HSEsol run on SnSiGe₂ (Imm2, no. 44), (1 1 0) surface, H-capped slab of thickness 11.8 Å finished: ionization potential = 4.8 eV
r2SCAN+rVV10 run on Cs₂NiBr₅ (I4mm, no. 107), (1 0 0) surface, t_film = 11.3 Å finished: ionization potential = 6.2 eV
DFT-r2SCAN run on Y₂Sc₂CSn₂ (I4/mmm, no. 139), (0 0 1) surface, t_film = 15.5 Å finished: ionization potential = 3.2 eV
DFT (LDA) run on AgTlS (Pnma, no. 62), (0 1 0) surface, t_film = 4.3 Å finished: ionization potential = 4.6 eV
DFT-PBEsol run on Cu₂CrS₄, gold substituting for copper in a sheet, substitution level 1/8 finished: ionization potential = 5.3 eV
DFT-HSE06 run on zinc selenide (ZnSe) (P4₂/mnm, no. 136), (1 0 0) surface, t_film = 10.3 Å finished: ionization potential = 6.4 eV [expt.: ZnSe (F-43m): ionisation energy 6.82 eV (vacuum-cleaved surface)]
HSEsol run on Y₂CF₂, (11-20) film, thickness: approx. 7 Å, indexing: ordered cell, substitution: Lu for outermost Y finished: ionization potential = 3.7 eV
DFT-HSE06 run on Cd4HgS4Se (Imm2), (010) surface, 6.3 Å film finished: ionization potential = 6.1 eV
DFT-r2SCAN run on KLiMgO2 (C2/m), (100) surface, 9.3 Å film finished: ionization potential = 4.6 eV
r2SCAN+SOC run on SnGe3 (Cmcm), (001) surface, 8.3 Å film, hydrogen-capped finished: ionization potential = 4.6 eV
DFT-PBEsol run on InGa₂Al₂P₅ (Cm, no. 8), (0 1 0) surface, t_film = 7.8 Å finished: ionization potential = 5.5 eV
HSEsol run on WMoO₆ (Pm, no. 6), sheet, 1 ML (remark: doubtful) finished: ionization potential = 9.3 eV
DFT-r2SCAN run on Tl₂HgSnTe₄ (I4̄2m, no. 121), (1 0 0) surface, t_film = 16.8 Å finished: ionization potential = 5.4 eV
DFT-HSE06 run on RbAuS₂ (Cmcm, no. 63), (1 0 0) surface, t_film = 14.2 Å finished: ionization potential = 5.0 eV
DFT-PBEsol run on Na2TlPS4 (I-42m), (100) surface, 14.1 Å film finished: ionization potential = 5.7 eV
DFT-HSE06 run on KRhSe₂ (P3̄m1, no. 164), (101̄0) surface, t_film = 13.2 Å finished: ionization potential = 4.4 eV